- CdO$_6$Sn$_5$ (space group Cm, #8): PBE+D3(BJ) formation energy -1.23 eV/atom
- GeMoSi$_5$Ta$_2$ (space group Cm, #8): PET-OMat-S (machine-learned potential) formation energy -0.37 eV/atom
- InGa2AlSe6 (space group R3): DFT (PBEsol) formation energy -0.51 eV/atom
- SiSn (space group R3m): DFT (r2SCAN) (remark: doubtful: it includes the strain energy of another functional's geometry) formation energy 0.15 eV/atom
- PtS$_4$Ta (space group C2/m, #12): PET-OMat-S (machine-learned potential) (remark: doubtful: it includes the strain energy of another functional's geometry) formation energy -0.57 eV/atom
- CdPbS2 (space group Pmmn): DFT (PBEsol) formation energy -0.52 eV/atom
- CrMoN$_4$W$_2$ (space group Cm, #8): DFT (PBE) (remark: doubtful) formation energy -0.33 eV/atom
- CdHg$_3$S$_3$Te (space group Pmm2, #25): rev-vdW-DF2 formation energy -0.16 eV/atom